Simulation summary

Crystal; Symmetry; Case; Functional; Remark; Result
monoclinic ZrO2; P21/c; F on O's site, in its lowest form at each charge; DD-r2SCAN; not checked against measurements; relaxation volume in charge state 0 2.9 Å^3
gas-phase DI channel e⁻ + MnOBr2 → 2e⁻ + MnBr2⁺ + O; -; -; ωB97M-V//ωB97X-D3(BJ); "not checked against measurements; unsure, as CCSD(T) disagrees; spin-contaminated"; thermochemical threshold at 0 K 12.40 eV
P42/nmc tetragonal Hf0.5Zr0.5O2, Be on 3.12% of cation sites, compensating O vacancies on 1.56% of O sites; -; fully relaxed, single Zr16Hf15BeO63 SQS; r2SCAN+rVV10; the tetragonal cell is distorted, and is tetragonal only on average; "mean Bader charge on Be atoms 1.77 e; mean Bader charge on Hf atoms 2.73 e; mean Bader charge on Zr atoms 2.69 e; mean Bader charge on O atoms -1.36 e"
gaseous Li(dmae)⁺; -; doublet, cation of: (2-dimethylaminoethoxo)lithium; ωB97X-D3(BJ); -; "d(Li–O) 1.937 Å; d(Li–N) 1.997 Å; θ_N-Li-O 90 deg"
amorphous SiCN:H dielectric whose H atomic fraction is 21% (represented by Si46N32C26H28); -; reaction Si-N + H2O → Si-OH + H-N of one molecule with one Si-N bond, one bond picked for low TS energy, r = 1.84 Å, attacked Si coordination: 1 N + 3 C, leaving N coordination: 3 Si (84°, 132° to the bond); r2SCAN on r2SCAN+rVV10 geometries; "the same calculation in r2SCAN+rVV10 missed its lab check on reaction energies; the glass is a bond-switching model; this glass's gap and easiest reactions may be those of defects"; product-state energy with the free molecule plus empty glass as the zero of energy (negative = more stable) -1.51 eV
the product complex of the gas-phase ligand exchange Si(CH3)4 + AlH3 → SiH(CH3)3 + AlH2(CH3); -; singlet; r2SCAN-D4//ωB97X-D3(BJ); not checked against measurements; 298 K enthalpy referenced to the isolated reactants -40.9 kJ mol⁻¹
gas-phase dissociation AgMe → Ag + CH3; -; -; r2SCAN-D4//ωB97X-D3(BJ); not checked against measurements; energy required to break the bond at T = 0 K 1.73 eV
ML WS2 atop polar ML CuGaP2Se6; -; 2×2-on-1×1 interface, polar layer strained to the common lattice, with both its dipole and its Cu side facing away from WS2; HSE06 on r2SCAN+rVV10 geometries; not checked against measurements; "E_v(WS2) − E_v(polar layer) 0.266 eV; valence band edge E_v of WS2 referenced to the vacuum level beneath the polar layer -5.775 eV; CBM offset ΔE_CBM of WS2 referenced to the polar layer 0.705 eV; energy of the WS2 conduction band bottom minus the vacuum energy under the polar layer -3.445 eV"
SiCl4 on an unpassivated rutile SnO2(110) surface; -; molecularly adsorbed at 0.78 per nm²; HSE06-D3//r2SCAN+rVV10; "not checked against measurements; depends on the slab's thickness; at best metastable, as a reacted form is lower in r2SCAN+rVV10"; E_slab+ads − E_slab − E_ads,free -1.03 eV
h-BN; P63/mmc; La on B's site; HSE; this charge state isn't settled; "shortest La–N bond length, q = +1 2.22 Å; off-center displacement of La (charge state +1) 1.24 Å; shortest La–N bond length, q = 0 2.21 Å; off-center displacement of La (charge state 0) 1.09 Å; shortest La–N bond length, q = -1 2.25 Å; off-center displacement of La (charge state -1) 1.16 Å"
beta-trisilicon tetranitride; -; nearest-neighbor V_N–V_Si pair, N site with Si coordination number 3 and average bond distance 1.73 Å, supercell moment 0 μB for charge -1, 1 μB for charge -2, metastable atomic arrangement for charge -1; HISS; "one charge is never the lowest (negative U); such values missed their lab check"; "spectral width of the emission at T = 0 K (e⁻ capture, initial q = -1) 0.65 eV; luminescence band width at 0 K for capture of a hole by the defect with charge -2 0.61 eV"
amorphous SiO2 with 4.1 OH per nm²; -; "reaction O-H* + HfCp2Cl2 → O-Hf(C5H5)Cl2* + CpH (HfCp2Cl2 = dichlorobis(cyclopentadienyl)hafnium) at a full inhibitor layer of (dimethylamino)trimethylsilane (bound by SiMe3(NMe2) + H* → SiC3H9* + C2H7N; 2.8 per nm²), 1.45 nm² cell"; optB88-vdW//r2SCAN+rVV10; "not checked against measurements; one patch of a glass that a learned potential made; the slab has a lower form"; overall reaction energy, separated reactants to separated products 0.56 eV